Calculated properties

Lu₂BiTe (No. 166) was studied in HSE06, where its ΔEf equals -1.13 eV per atom.